TiPdAgAl (F-43m) was studied in r²SCAN, where its Re ε_r at 633 nm wavelength equals 1.8 and its optical dielectric constant (imaginary part, 633 nm) equals 14.
Within r2SCAN+rVV10, La₂BiS (R-3m) is found to have a Re ε_r at 633 nm wavelength of 6.7 and an optical dielectric constant (imaginary part, 633 nm) of 5.5.
Within r²SCAN, NiZnP (F-43m) is found to have a Re ε_r at 633 nm wavelength of 6.8 and an optical dielectric constant (imaginary part, 633 nm) of 4.9.
Within r²SCAN, Y5In2O2 (Imma) is found to have a Re ε_r at 633 nm wavelength of 1.0 and an optical dielectric constant (imaginary part, 633 nm) of 16.